Calculated properties

Within ωB97M-V//ωB97X-D3(BJ), gaseous TaO(NH2)2 (name: diamidooxotantalum) is found to have an energy change of the cation on relaxation from the neutral geometry of -0.46 eV and an energy change on structural relaxation of the anion after vertical electron attachment of -0.03 eV.
An O atom (bonded to 1 In, 1 Ga and 1 Zn; 3.91 Å from the defect) at interstitial H (charge -1; as a hydroxyl; nearest metals Ga at 2.3 Å, Zn at 2.5 Å, Zn at 2.6 Å, In at 3.0 Å and Zn at 3.1 Å) in InGaZnO$_4$ (amorphous, quench rate = 3 K/ps) was studied in HSE06 on r2SCAN geometries (remark: such values missed their lab check; a learned potential made the glass; it may ionize in a larger cell; metals trap two of the electrons, and in HSE06 such forms are almost never as stable as charge +1), where its C_Q (e²qQ/h) of ¹⁷O equals 5.80 MHz.
Within rev-vdW-DF2, Al(CH$_3$)$_2$BrCl adsorbed on the (110) facet of Al$_3$Ti with Al as the terminating layer (remark: this method missed its lab check) is found to have an energy of formation from Al(s), HBr(g), CH$_4$(g), HCl(g) and H$_2$(g) of -2.49 eV.
Tricarbonyl(trimethylenemethane)ruthenium adsorbed on a full inhibitor layer of 1,2,4-triazole (bound by triazole + OH* → C2H2N3* + H2O; 3.4 per nm²), less one molecule per cell, on a-SiO$_2$ with a surface OH coverage of 4.1 per nm² (surface cell area 1.45 nm²) was studied in transition-state theory on rev-vdW-DF2//r2SCAN+rVV10 (remark: not checked against measurements; one patch of a glass that a learned potential made; the slab has a lower form; with estimated vibrations), where its Arrhenius activation energy E$_a$,des for desorption of the intact molecule, T = 250 °C equals 0.49 eV, its log10 of the molecular desorption rate constant in s⁻¹ at 150 °C equals 11.6 and its log10 of the molecular desorption rate constant in s⁻¹ at 250 °C equals 12.8.
the second transition state in the aqueous cleavage of the Si-Ge bond of Si(OSiH3)3-GeH3 (a cluster model of SiGe under its native oxide) by F⁻ (3 further explicit waters, etchant at 1 mol/L, associative path; at this point: Si-Ge breaks) was studied in ωB97M-V/SMD//B3LYP-D4, where its Wiberg index of the scissile Si–Ge bond to the leaving group equals 0.33, its IAO charge on the central Si atom equals 1.85 e and its IAO charge on the leaving Ge equals -0.25 e.
Within r2SCAN + a Boltzmann size-effect model, γ-titanium monoaluminide (monocrystalline with (100) top facet, current flow in the plane of that facet and normal to [010], zero surface specularity) (remark: not checked against measurements; its bulk resistivity comes from a calculation that missed its lab check) is found to have an electrical resistivity at T = 295 K for a square cross-section interconnect line with 5 nm width of 43.8 μΩ·cm, an electrical resistivity at T = 295 K for a square cross-section interconnect line with 10 nm width of 34.0 μΩ·cm and an electrical resistivity at T = 295 K for a square cross-section interconnect line with 20 nm width of 28.9 μΩ·cm.
Within PBEsol ΔSCF on r2SCAN+rVV10 geometries, a C atom (in C13H17HfO; bonded to H, 2 C and Hf; one of 6 alike) of reacted Hf(MeCp)2Me(OMe) (split into C13H17HfO (on Ru) and CH3 (on Ru)) on bare Ru(0001) surface (areal coverage of 0.63 per square nanometer) (remark: its lab check passed, but had no case like this; other products may be lower; a charge-transfer final state, so the main line may lie higher) is found to have a BE(C 1s) relative to the Fermi edge with single-line experimental calibration of 284.68 eV.
The jump of one solute Mo atom into a neighboring Nb vacancy in cubic columbium in Im-3m, no. 229 (hop length 2.86 Å, hop vector (0.5, 0.5, 0.5) in units of the lattice vectors a, b, c) was studied in RPBE + a wind-force scattering model (remark: the same calculation in r2SCAN missed its lab check; its sign is often wrong in transition metals), where its electron-wind parameter K = ρZ_wind for I ∥ jump vector, counted negative when the wind drives the atom along the electron flow equals 125 μΩ·cm.
Within DD-r2SCAN + one-dimensional multiphonon theory with HSE06 coupling, the complex formed by a P-on-Si substitution and H at an interstitial site in 4H-carborundum in P6$_3$mc, no. 186 (h configuration on the Si sublattice, M(q = +1) = 1 μ_B, M(q = 0) = 0 μ_B, with the q = 0 state metastable) (remark: one charge is never the lowest (negative U); other routes probably dominate; such values missed their lab check badly, and real capture can be far faster) is found to have a direct MPE hole capture cross section at 300 K (initial charge 0) of 1.4e-21 cm².
Within r2SCAN, an O atom (bonded to 2 In and 2 Zn; 2.80 Å from the defect) at an O vacancy (charge +2; the missing O was bonded to 2 In and 1 Ga; nearest metals In at 2.2 Å, Ga at 2.7 Å, Zn at 2.7 Å, In at 2.7 Å and Zn at 3.0 Å) in non-crystalline In–Ga–Zn oxide with [In]:[Ga]:[Zn] = 2:1:1 (remark: not checked against measurements; a learned potential made the glass; without the cell's charged background, about 0.2 eV higher per unit of positive charge; with the core hole its sign may differ) is found to have an O 1s binding energy shift in the initial-state approximation, relative to the O mean in the pristine film of 0.87 eV and an initial-state O 1s core-level binding energy shift relative to the same atom in the defect-free structure of 0.65 eV.
An O atom (in C5H7O2; bonded to C, and to Hf of the surface; one of 2 alike) of reacted acetylacetone (enol) (split into C5H7O2 (on Hf) and H (on O)) on pristine (-111) facet of m-HfO$_2$ (areal coverage of 0.76 per square nanometer) was studied in r2SCAN ΔSCF on r2SCAN+rVV10 geometries (remark: its lab check passed, but had no case like this; other products may be lower), where its BE(O 1s) relative to E$_{vac}$ of the surface prior to adsorption (single-line experimental calibration) equals 536.79 eV, its O 1s relative binding energy (substrate line set to zero) equals 1.31 eV, its O 1s initial-state shift vs. the substrate line equals 0.53 eV and its final-state component of the O 1s CLS (referenced to the substrate line) equals 0.78 eV.
Within harmonic transition-state theory on rev-vdW-DF2, CH$_2$CH$_2$I(ads) → CH$_2$CHI(ads) + H(ads) on the Cu(111) surface (remark: this method missed its lab check on barriers; only an estimate, as no saddle converged; a reactant or product has no intact minimum) is found to have a lg(k$_{rev}$/s⁻¹) at 300 °C, site-normalised, unit coverages of 6.6.
Within r2SCAN, the complex formed by an Y-on-Al substitution and the Al vacancy in w-aluminium nitride (N↑ − N↓ equivalent to 2 μB at q = +1 and 3 μB at q = 0, higher-lying local minimum at q = +1) (remark: the same atoms are lower as another defect; may be a broken-symmetry spin state; the spin is unsure; this method missed its lab check) is found to have a donor level (+/0) above E$_v$ of 0.29 eV and a donor level (+/0) below E$_c$ of 4.62 eV.
A surface Ir atom (bonded to 9 Ir, and to Cl and Mo of the adsorbate; 0.1 Å above the adsorbate-free surface's top heavy atom) beside intact adsorbed MoOCl4 on bare Ir(111) surface (areal coverage of 0.98 per square nanometer) was studied in r2SCAN+rVV10 (remark: partly dissociated, with a bond stretched by over 18%; at best metastable, as a reacted form is lower), where its shortest Ir–Ir bond equals 2.69 angstrom, its maximum Ir–Ir bond length equals 2.80 angstrom, its Ir(surface)-Cl(adsorbate) bond distance equals 2.39 angstrom and its Ir(surface)-Mo(adsorbate) bond distance equals 2.91 angstrom.
Within CCSD(T)//ωB97X-D3(BJ), the gas-phase dissociative ionization e⁻ + Si(OMe)3 → Si(OMe)2 + OCH3⁺ (rearranged) + 2 e⁻ (remark: not checked against measurements) is found to have a thermodynamic threshold energy at 0 K of 9.98 eV.
Within transition-state theory on optB88-vdW//r2SCAN+rVV10, the reaction [C5H7O2]* + Hf(NO3)4 → NO3* + [C5H7O2]Hf(NO3)3 at a full inhibitor layer of acetylacetone (enol) (bound by Hacac + NH2* → C5H7O2* + NH3; 3.4 per nm²), less one molecule per cell, on amorphous Si$_3$N$_4$ surface with 4.3 NH$_2$ nm⁻² and 4.3 NH nm⁻² (surface cell area 1.16 nm², p = 10 Pa) (remark: not checked against measurements; from a constrained structure, not a true saddle; its edge-sharing tetrahedra may be unusually reactive; one patch of a glass that a learned potential made; the slab has a lower form; with estimated vibrations) is found to have a base-10 logarithm of the unimolecular rate constant from the adsorbed state in s⁻¹ at 250 °C of -13.8.